Relaxed structures from a DFT study of Si substituting for Hf at the (011) twin boundary in monoclinic HfO2

They can include metastable forms and reference structures, such as a clean host or a free molecule. Learned potentials proposed many of the starting structures, and made any amorphous part.

A periodic cell (Hf107O216Si), relaxed in r2SCAN:
324
Lattice="9.3556 -7.3571 0 5.9847 7.3571 0 -0.0218 0.1695 32.8333" pbc="T T T"
O 9.324 -3.409 0.292
O 5.083 3.948 0.29
O 10.195 3.947 0.29
O 2 0.086 0.422
O 7.113 0.087 0.423
O 12.228 0.086 0.423
Hf 10.351 -5.27 0.454
O 6.708 -3.629 0.516
O 11.822 -3.629 0.516
Hf 5.904 -1.708 0.519
Hf 11.017 -1.708 0.519
Hf 6.109 2.086 0.456
Hf 11.222 2.087 0.455
O 7.58 3.728 0.516
Hf 6.775 5.649 0.517
O 8.476 -5.708 1.076
O 9.347 1.649 1.075
O 4.234 1.65 1.074
O 4.782 -0.929 1.962
O 9.895 -0.929 1.963
O 5.653 6.427 1.961
Hf 7.853 -3.973 2.317
O 7.159 -1.864 2.302
O 12.272 -1.865 2.302
O 1.864 1.978 2.278
O 6.977 1.978 2.28
O 12.091 1.978 2.278
Hf 3.609 3.385 2.318
Hf 8.723 3.384 2.319
O 8.03 5.492 2.301
Hf 3.161 0.163 2.505
Hf 8.274 0.164 2.507
Hf 13.388 0.163 2.505
O 4.468 -3.391 3.168
O 9.582 -3.392 3.168
O 5.339 3.965 3.17
O 8.389 -5.698 3.539
O 4.147 1.659 3.539
O 9.261 1.659 3.54
Hf 5.619 -1.755 3.815
Hf 10.731 -1.756 3.816
Hf 6.49 5.601 3.815
O 1.544 0.171 4.055
O 6.657 0.173 4.057
O 11.771 0.172 4.056
Hf 10.256 -5.153 4.205
O 6.752 -3.613 4.22
O 11.865 -3.613 4.221
Hf 6.012 2.205 4.208
Hf 11.127 2.205 4.205
O 7.622 3.742 4.221
O 3.846 -0.862 4.325
O 8.957 -0.862 4.328
O 14.072 -0.862 4.323
O 9.181 -4.399 5.77
O 6.252 -1.693 5.85
O 4.937 2.952 5.775
O 10.051 2.959 5.771
O 7.126 5.661 5.85
O 11.365 -1.694 5.851
Hf 2.742 -0.205 5.914
Hf 7.852 -0.204 5.917
Hf 12.967 -0.205 5.914
O 2.075 1.832 6.013
O 7.187 1.832 6.019
O 12.3 1.835 6.013
Hf 7.394 -3.561 6.276
Hf 3.152 3.797 6.278
Hf 8.267 3.797 6.279
O 4.474 0.388 6.85
O 14.703 0.387 6.843
O 3.436 -1.967 6.875
O 8.543 -1.969 6.879
O 13.663 -1.97 6.871
O 9.583 0.391 6.85
Hf 9.865 -5.401 7.52
Hf 5.621 1.955 7.53
Hf 10.733 1.958 7.522
O 5.836 -3.451 7.778
O 10.945 -3.458 7.771
Hf 5.192 -1.415 7.794
Hf 10.299 -1.415 7.791
O 6.701 3.897 7.779
Hf 6.065 5.94 7.789
O 1.644 0.062 7.904
O 6.754 0.063 7.916
O 11.869 0.063 7.896
O 8.114 -4.491 8.081
O 3.874 2.873 8.092
O 8.991 2.885 8.09
O 4.041 -0.825 9.372
O 9.14 -0.811 9.372
O 14.266 -0.828 9.361
O 10.518 -5.359 9.546
O 11.38 1.999 9.542
O 6.259 1.993 9.566
Hf 6.969 -3.889 9.658
Hf 12.079 -3.879 9.663
O 6.331 -1.84 9.717
O 11.431 -1.834 9.68
Hf 7.829 3.469 9.664
O 7.206 5.516 9.702
Hf 2.297 0.116 9.934
Hf 12.518 0.108 9.919
Hf 7.397 0.116 9.954
O 7.698 -5.692 10.561
O 8.704 -3.312 10.597
O 3.447 1.684 10.593
O 8.574 1.677 10.552
O 4.452 4.028 10.643
O 9.55 4.046 10.655
Hf 4.763 -1.742 11.178
Hf 9.869 -1.729 11.161
Hf 5.632 5.622 11.171
O 0.731 0.205 11.421
O 10.966 0.238 11.436
Hf 9.42 -5.114 11.531
O 5.836 0.228 11.47
Hf 10.278 2.239 11.544
O 5.88 -3.647 11.612
O 11.004 -3.609 11.594
Hf 5.156 2.252 11.581
O 6.754 3.716 11.612
O 13.207 -0.876 11.668
O 3.06 -0.772 11.718
O 8.148 -0.782 11.751
O 8.258 -4.515 13.065
O 9.105 2.696 13.136
O 5.399 -1.698 13.24
O 10.547 -1.662 13.187
O 4.003 2.787 13.213
O 6.308 5.67 13.217
Hf 1.895 -0.186 13.261
Hf 6.968 -0.195 13.312
Hf 12.16 -0.161 13.254
O 10.635 -5.509 13.363
O 6.322 1.845 13.471
O 11.454 1.816 13.471
Hf 6.542 -3.623 13.621
Hf 11.626 -3.536 13.616
Hf 7.419 3.781 13.633
O 14.042 0.38 13.874
O 2.653 -1.992 14.142
O 7.682 -2.007 14.215
O 12.836 -1.903 14.242
O 3.628 0.346 14.307
O 8.685 0.281 14.34
O 9.995 -3.527 14.881
Hf 9.043 -5.463 14.951
Hf 9.808 1.841 15.034
O 4.956 -3.505 15.14
Hf 9.455 -1.604 15.105
Hf 4.717 1.916 15.065
O 5.848 3.951 15.133
Hf 5.226 6.048 15.115
Hf 4.342 -1.464 15.171
O 0.976 0.068 15.185
O 11.037 -0.074 15.255
O 5.97 0.053 15.266
O 7.393 -4.385 15.47
O 8.269 3.118 15.463
O 3.096 3.26 15.617
O 13.853 0.336 16.283
O 3.717 1.052 16.84
O 8.843 1.053 16.849
Hf 6.205 -3.72 16.906
Si 12.155 -3.208 16.938
O 3.065 -1.578 16.929
O 8.324 -1.574 16.924
Hf 7.082 3.799 16.896
O 9.948 -5.461 16.999
O 10.894 -2.129 16.958
O 13.304 -2 17.032
O 5.64 -1.756 16.956
Hf 12.066 -0.089 16.983
Hf 7.042 0.096 17.016
Hf 1.836 0.215 17.024
O 11.187 1.867 16.998
O 6.009 2.034 16.963
O 6.437 5.743 16.98
O 3.025 3.215 18.256
O 7.425 -4.316 18.364
O 8.253 3.119 18.374
Hf 4.267 -1.531 18.646
O 4.932 -3.533 18.745
Hf 9.367 -1.651 18.705
O 10.829 -0.136 18.656
O 5.764 0.021 18.655
Hf 9.743 1.798 18.716
Hf 4.634 1.87 18.706
Hf 5.213 5.871 18.745
O 0.695 0.04 18.78
O 5.808 3.862 18.767
Hf 9.05 -5.414 18.892
O 13.459 0.302 18.986
O 9.95 -3.543 19.07
O 8.37 0.243 19.178
O 3.298 0.31 19.216
O 7.681 -2.079 19.803
O 12.858 -2.029 19.816
O 8.586 5.308 19.802
Hf 6.486 -3.687 20.21
Hf 7.388 3.698 20.217
Hf 11.612 -3.581 20.273
O 6.252 1.813 20.4
O 11.354 1.786 20.358
O 10.55 -5.54 20.51
Hf 6.882 -0.219 20.544
Hf 12.032 -0.195 20.516
O 5.331 -1.679 20.628
Hf 1.825 -0.218 20.589
O 3.885 2.573 20.634
O 6.218 5.693 20.646
O 10.5 -1.634 20.69
O 8.978 2.499 20.702
O 8.072 -4.89 20.784
O 3.087 -0.614 22.101
O 8.171 -0.602 22.069
O 13.315 -0.56 22.055
O 5.818 -3.667 22.222
Hf 5.108 2.261 22.248
O 6.687 3.715 22.233
Hf 9.368 -5.104 22.331
O 10.929 -3.619 22.264
Hf 10.218 2.243 22.274
O 5.791 0.246 22.426
O 10.929 0.261 22.438
O 0.698 0.227 22.466
Hf 4.703 -1.738 22.655
Hf 9.802 -1.707 22.674
Hf 5.559 5.641 22.668
O 8.555 -3.268 23.046
O 4.296 4.09 22.998
O 9.424 4.079 23.026
O 3.477 1.72 23.404
O 8.598 1.71 23.436
O 7.753 -5.65 23.496
Hf 2.271 0.169 23.908
Hf 7.358 0.176 23.886
Hf 12.481 0.179 23.893
O 6.268 -1.797 24.108
O 11.378 -1.782 24.123
O 7.135 5.559 24.121
Hf 6.934 -3.826 24.201
Hf 12.05 -3.814 24.192
Hf 7.8 3.53 24.188
O 10.497 -5.269 24.318
O 6.235 2.083 24.296
O 11.357 2.087 24.31
O 14.112 -0.962 24.477
O 3.906 -0.947 24.482
O 9.01 -0.921 24.483
O 3.94 3.146 25.742
O 9.048 3.147 25.747
O 8.185 -4.195 25.758
O 1.597 0.129 25.926
O 6.709 0.132 25.919
O 11.824 0.136 25.925
Hf 5.15 -1.327 26.035
Hf 10.262 -1.321 26.034
Hf 6.018 6.028 26.031
O 5.816 -3.35 26.122
O 10.93 -3.347 26.122
O 6.682 4.001 26.12
Hf 9.82 -5.307 26.336
Hf 5.582 2.046 26.327
Hf 10.693 2.049 26.331
O 4.346 0.5 26.771
O 9.463 0.503 26.781
O 14.572 0.5 26.765
O 3.517 -1.874 27.18
O 8.632 -1.87 27.183
O 4.388 5.483 27.18
Hf 7.39 -3.42 27.58
Hf 3.148 3.933 27.575
Hf 8.26 3.933 27.574
O 2.032 1.976 27.795
O 7.146 1.975 27.795
O 12.26 1.979 27.797
Hf 2.711 -0.039 27.901
Hf 7.825 -0.037 27.903
Hf 12.937 -0.036 27.9
O 6.251 -1.491 27.993
O 11.365 -1.489 27.991
O 7.12 5.864 27.989
O 9.004 -4.563 28.166
O 4.763 2.795 28.159
O 9.877 2.801 28.162
O 3.95 -0.326 29.492
O 9.062 -0.325 29.494
O 14.177 -0.323 29.49
O 6.749 -3.458 29.589
O 11.862 -3.459 29.584
O 7.62 3.898 29.584
Hf 10.305 -4.901 29.69
Hf 6.061 2.456 29.687
Hf 11.176 2.457 29.689
O 1.579 0.404 29.798
O 6.692 0.405 29.8
O 11.806 0.405 29.799
Hf 5.582 -1.49 30.006
Hf 10.695 -1.49 30.005
Hf 6.452 5.867 30.003
O 4.364 -3.057 30.365
O 9.478 -3.057 30.366
O 5.234 4.3 30.362
O 8.854 -5.44 31.137
O 4.609 1.917 31.133
O 9.724 1.918 31.135
Hf 3.106 0.337 31.353
Hf 8.22 0.338 31.355
Hf 13.333 0.337 31.353
O 7.129 -1.644 31.462
O 12.242 -1.645 31.46
O 2.123 2.24 31.518
O 7.235 2.241 31.518
O 12.35 2.24 31.518
O 8 5.712 31.46
Hf 7.908 -3.609 31.597
Hf 3.667 3.748 31.597
Hf 8.779 3.748 31.596
O 4.735 -0.733 31.877
O 9.849 -0.732 31.877
O 5.606 6.623 31.875

A periodic cell (Hf107O216Si), relaxed in r2SCAN:
324
Lattice="9.3556 -7.3571 0 5.9847 7.3571 0 -0.0218 0.1695 32.8333" pbc="T T T"
O 5.89 -1.49 0.397
O 11.004 -1.49 0.396
O 6.761 5.866 0.397
Hf 8.967 -4.531 0.734
O 3.154 -2.426 0.739
O 8.268 -2.426 0.738
O 2.968 1.43 0.706
O 8.08 1.431 0.707
O 13.195 1.429 0.706
Hf 4.724 2.825 0.735
Hf 9.837 2.826 0.735
O 4.026 4.931 0.74
Hf 4.271 -0.388 0.932
Hf 9.385 -0.387 0.931
Hf 14.499 -0.387 0.933
O 5.566 -3.941 1.617
O 10.68 -3.94 1.617
O 6.436 3.417 1.621
O 9.497 -6.245 1.963
O 5.254 1.11 1.964
O 10.368 1.111 1.964
Hf 6.721 -2.311 2.245
Hf 11.835 -2.311 2.245
Hf 7.592 5.046 2.247
O 2.649 -0.38 2.488
O 7.763 -0.379 2.487
O 12.876 -0.379 2.488
Hf 2.006 1.653 2.635
Hf 7.118 1.652 2.638
Hf 12.233 1.653 2.636
O 7.852 -4.169 2.659
O 3.61 3.187 2.662
O 8.723 3.187 2.662
O 4.955 -1.401 2.763
O 10.069 -1.399 2.76
O 5.828 5.961 2.764
O 10.268 -4.98 4.207
O 6.023 2.374 4.211
O 11.14 2.381 4.207
O 7.347 -2.243 4.289
O 12.461 -2.244 4.289
Hf 3.835 -0.765 4.343
Hf 8.949 -0.764 4.34
Hf 14.061 -0.764 4.345
O 8.217 5.113 4.291
O 3.168 1.272 4.462
O 8.281 1.272 4.462
O 13.396 1.274 4.461
Hf 8.492 -4.112 4.709
Hf 4.248 3.242 4.711
Hf 9.362 3.241 4.71
O 4.539 -2.528 5.284
O 9.655 -2.525 5.277
O 0.429 -0.166 5.333
O 5.547 -0.168 5.322
O 10.661 -0.166 5.32
O 5.413 4.827 5.279
Hf 1.597 1.398 5.956
Hf 6.71 1.394 5.961
Hf 11.823 1.395 5.957
O 6.929 -4.014 6.212
O 12.044 -4.012 6.213
Hf 6.277 -1.981 6.231
Hf 11.391 -1.979 6.231
O 7.796 3.339 6.213
Hf 7.146 5.375 6.235
O 2.724 -0.507 6.355
O 7.838 -0.507 6.358
O 12.951 -0.507 6.354
O 9.239 -4.979 6.53
O 4.991 2.36 6.542
O 10.1 2.36 6.531
O 5.091 -1.455 7.812
O 10.195 -1.46 7.81
O 5.938 5.872 7.814
O 2.244 1.439 7.991
O 7.341 1.436 8.003
O 12.464 1.435 7.989
Hf 8.047 -4.465 8.092
Hf 3.807 2.9 8.1
Hf 8.914 2.898 8.093
O 7.407 -2.419 8.172
O 12.519 -2.412 8.166
O 8.275 4.941 8.16
Hf 3.378 -0.458 8.375
Hf 8.48 -0.456 8.383
Hf 13.595 -0.454 8.386
O 8.827 -6.267 8.888
O 9.679 1.096 8.926
O 4.559 1.101 8.963
O 9.708 -3.887 9.192
O 5.459 3.469 9.21
O 10.59 3.468 9.167
Hf 5.829 -2.331 9.614
Hf 10.938 -2.318 9.61
Hf 6.689 5.039 9.614
O 1.806 -0.388 9.841
O 6.923 -0.367 9.878
O 12.042 -0.36 9.871
Hf 10.486 -5.722 9.975
Hf 6.241 1.646 10.016
Hf 11.344 1.633 9.995
O 2.699 3.135 10.045
O 6.941 -4.264 10.063
O 7.818 3.127 10.05
O 4.17 -1.279 10.195
O 9.281 -1.269 10.198
O 5.046 6.122 10.225
O 9.205 -5.465 11.547
O 11.607 -2.237 11.646
O 5.029 1.997 11.648
O 10.134 1.985 11.574
O 6.467 -2.265 11.657
Hf 2.925 -0.812 11.707
Hf 8.054 -0.811 11.734
O 7.339 5.102 11.661
Hf 13.147 -0.818 11.763
O 2.308 1.192 11.8
O 7.404 1.228 11.879
O 12.472 1.174 11.95
Hf 3.372 3.153 12.031
Hf 7.614 -4.241 12.063
Hf 8.502 3.123 12.051
O 3.709 -2.628 12.536
O 8.811 -2.649 12.533
O 4.619 4.709 12.495
O 9.638 -0.355 13
O 4.456 -0.282 13.031
O 11.044 -4.176 13.215
O 14.622 -0.295 13.152
Hf 10.074 -6.03 13.453
O 6.052 -4.085 13.527
Hf 10.891 1.207 13.533
Hf 5.762 1.294 13.546
O 6.919 3.256 13.53
Hf 10.566 -2.246 13.617
Hf 5.413 -2.097 13.58
O 1.829 -0.544 13.616
O 6.946 -0.55 13.622
Hf 6.282 5.249 13.586
O 12.078 -0.726 13.792
O 8.488 -4.837 13.898
O 9.382 2.513 13.888
O 4.17 2.614 14.031
O 11.836 -3.018 15.344
O 6.718 -2.289 15.338
Hf 3.008 -0.491 15.292
Hf 8.142 -0.489 15.299
Hf 13.483 -0.345 15.299
O 7.118 1.426 15.346
O 7.592 5.05 15.337
O 9.314 -6.774 15.367
Hf 7.315 -4.21 15.362
O 4.199 -2.171 15.368
O 9.394 -2.157 15.37
O 4.856 0.449 15.407
O 9.926 0.477 15.39
O 12.239 1.421 15.359
O 2.196 1.585 15.357
Si 3.246 2.884 15.364
Hf 8.225 3.133 15.359
O 5.117 5.272 15.372
O 4.187 2.634 16.694
O 8.524 -4.809 16.818
O 9.412 2.544 16.829
O 12.167 -0.717 16.901
O 1.951 -0.527 17.048
O 7.063 -0.541 17.049
Hf 10.608 -2.205 17.093
Hf 5.456 -2.051 17.122
Hf 6.328 5.294 17.115
Hf 10.119 -6.012 17.241
O 6.092 -4.046 17.197
Hf 10.923 1.228 17.186
Hf 5.801 1.312 17.178
O 6.955 3.286 17.187
O 11.083 -4.137 17.498
O 14.762 -0.265 17.666
O 9.783 -0.335 17.838
O 4.637 -0.26 17.856
O 3.762 -2.592 18.182
O 8.869 -2.614 18.195
O 4.673 4.747 18.22
Hf 7.665 -4.195 18.648
Hf 3.414 3.204 18.675
Hf 8.546 3.173 18.654
O 12.514 1.21 18.768
O 7.442 1.257 18.834
Hf 13.202 -0.772 18.933
O 2.348 1.222 18.906
Hf 2.985 -0.767 18.993
Hf 8.109 -0.767 18.965
O 6.523 -2.229 19.061
O 11.667 -2.207 19.076
O 5.073 2.065 19.081
O 7.391 5.142 19.051
O 9.25 -5.412 19.177
O 10.167 2.036 19.153
O 4.205 -1.221 20.538
O 9.32 -1.202 20.532
O 5.088 6.192 20.499
Hf 10.522 -5.672 20.723
O 6.978 -4.224 20.658
Hf 6.277 1.699 20.684
Hf 11.383 1.684 20.707
O 2.734 3.168 20.675
O 7.852 3.167 20.666
O 1.843 -0.336 20.887
O 6.959 -0.315 20.853
O 12.077 -0.309 20.86
Hf 5.862 -2.288 21.084
Hf 10.97 -2.276 21.089
Hf 6.721 5.083 21.081
O 9.723 -3.838 21.479
O 5.476 3.522 21.464
O 10.606 3.517 21.503
O 4.626 1.151 21.811
O 8.894 -6.214 21.887
O 9.746 1.147 21.851
Hf 3.415 -0.395 22.33
Hf 8.517 -0.393 22.321
Hf 13.634 -0.39 22.317
O 7.423 -2.361 22.548
Hf 8.091 -4.391 22.618
O 12.535 -2.355 22.552
Hf 3.85 2.973 22.609
Hf 8.957 2.971 22.616
O 8.289 4.997 22.558
O 2.294 1.52 22.745
O 7.391 1.519 22.733
O 12.513 1.517 22.745
O 5.071 -1.482 22.912
O 10.174 -1.488 22.913
O 5.92 5.85 22.904
O 9.327 -4.771 24.189
O 5.078 2.568 24.179
O 10.188 2.571 24.188
O 2.746 -0.435 24.36
O 7.86 -0.433 24.357
O 12.973 -0.434 24.358
Hf 6.298 -1.891 24.463
Hf 11.411 -1.889 24.462
Hf 7.165 5.465 24.456
O 6.959 -3.916 24.556
O 2.718 3.443 24.555
O 7.826 3.438 24.555
Hf 1.615 1.487 24.759
Hf 6.73 1.484 24.756
Hf 11.842 1.485 24.759
O 0.383 -0.064 25.207
O 5.5 -0.065 25.219
O 10.613 -0.064 25.219
O 4.659 -2.438 25.606
O 9.775 -2.436 25.614
O 5.53 4.918 25.606
Hf 8.533 -3.986 26.007
Hf 4.29 3.369 26.004
Hf 9.402 3.369 26.006
O 3.175 1.413 26.232
O 8.289 1.413 26.233
O 13.403 1.414 26.233
Hf 3.853 -0.601 26.327
Hf 8.968 -0.6 26.329
Hf 14.08 -0.6 26.324
O 7.395 -2.057 26.429
O 12.509 -2.057 26.429
O 8.264 5.299 26.427
O 10.147 -5.122 26.601
O 5.907 2.238 26.596
O 11.02 2.24 26.601
O 5.083 -0.886 27.931
O 10.198 -0.883 27.932
O 5.956 6.473 27.928
O 7.887 -4.022 28.024
O 3.645 3.333 28.021
O 8.758 3.334 28.023
Hf 2.086 1.893 28.121
Hf 7.198 1.893 28.12
Hf 12.312 1.893 28.121
O 2.711 -0.158 28.233
O 7.825 -0.157 28.235
O 12.938 -0.157 28.233
Hf 6.717 -2.05 28.435
Hf 11.831 -2.05 28.433
Hf 7.588 5.306 28.433
O 5.504 -3.62 28.814
O 10.617 -3.62 28.813
O 6.374 3.737 28.812
O 9.997 -5.998 29.589
O 5.753 1.359 29.587
O 10.868 1.36 29.59
Hf 4.235 -0.227 29.786
Hf 9.349 -0.226 29.788
Hf 14.463 -0.226 29.785
O 3.146 -2.199 29.896
O 8.26 -2.199 29.897
O 13.373 -2.2 29.895
O 7.502 -5.684 29.953
Hf 9.03 -4.168 30.026
O 3.259 1.673 29.952
O 8.372 1.674 29.952
Hf 4.788 3.188 30.026
Hf 9.901 3.189 30.026
O 5.861 -1.295 30.314
O 10.975 -1.296 30.314
O 6.732 6.061 30.312
O 5.286 -3.805 31.585
O 10.399 -3.805 31.585
O 6.157 3.552 31.585
O 3.094 -0.305 31.696
O 8.207 -0.304 31.697
O 13.322 -0.305 31.696
Hf 2.082 1.694 31.707
Hf 7.197 1.694 31.708
Hf 12.309 1.694 31.707
O 7.79 -4.018 31.77
Hf 7.002 -2.093 31.787
Hf 12.116 -2.092 31.787
O 3.548 3.34 31.77
O 8.661 3.34 31.77
Hf 7.873 5.264 31.786
O 9.562 -6.107 32.34
O 5.32 1.251 32.339
O 10.432 1.25 32.34
